Simulation summary

Q: What does r2SCAN+rVV10 give for SrSc2Hf4S12 in P-31m, trigonal?
A: The total magnetic moment per atom is 0.00 μB per atom.

Q: What does r2SCAN+rVV10 give for Cu3Al5As2Se6 in I213, cubic?
A: The total magnetic moment per atom is 0.00 μB per atom.